{"formula": "AlIr₂SbTa₂", "sg": "No. 122", "case": "(110) surface plane, 6.4 Å slab", "xc": "PBEsol", "work function [eV]": 4.43}
{"formula": "CrO₄W", "sg": "No. 65", "case": "(010) surface plane, 10.0 Å slab", "xc": "HSE06", "remark": "not the ground state", "work function [eV]": 4.55}
{"formula": "TiW4", "sg": "I4/m", "case": "(110) surface, 10.0 Å film", "xc": "PBEsol", "work function [eV]": 4.18}
{"formula": "GeMgYb", "sg": "No. 62", "case": "(100) surface plane, 14.4 Å slab", "xc": "r²SCAN", "work function [eV]": 2.16}